Simulation summary

At the GGA-PBEsol level, a neutral Ti vacancy in ZrTi2N3 (I4/mmm) (30-atom cell, from the pure elements) shows a formation energy of 3.13 eV.

At the GGA-PBEsol level, a neutral missing La atom (VLa) (11-fold site) in La2CoGe2 (C2/m) (30-site supercell, all Δμ = 0 relative to the elemental phases) shows a formation energy of 4.25 eV.

At the GAM level, a neutral missing vanadium atom (Va_V) (site 1 of 2) in TaNb3V2C3 (P3m1) (36-site supercell, all Δμ = 0 relative to the elemental phases) (remark: doubtful: it includes the strain energy of another functional's geometry) shows a formation energy of 4.82 eV.

At the r²SCAN level, a neutral missing Pt atom (VPt) (site 1 of 5) in NbMoPt14 (P4/mmm) (32-site supercell, all Δμ = 0 relative to the elemental phases) shows a formation energy of 0.97 eV.

According to r²SCAN+rVV10, a neutral Se-on-S antisite (site 2 of 2) in Pb6S3Se2Te (P-3m1) (36-atom cell, from the pure elements) has a formation energy of 0.12 eV.

According to r²SCAN+rVV10, a neutral missing Si atom (VSi) in CaIrCoSi2 (I-4m2) (25-site supercell, all Δμ = 0 relative to the elemental phases) has a formation energy of 3.94 eV.

At the r²SCAN level, a neutral Mn-on-Co antisite in Mn2CoSb (F-43m) (32-atom cell, from the pure elements) (remark: doubtful: the run may have ended in a false, metastable or unconverged electronic or spin state) shows a formation energy of -0.39 eV.

According to GGA-PBEsol, a neutral Rh-on-Mn antisite (RhMn) in MnRh5Cu2 (I4/mmm) (32-site supercell, all Δμ = 0 relative to the elemental phases) (remark: doubtful: it relaxed to a cell whose proportions differ from the given one's by over 8%) has a formation energy of 0.48 eV.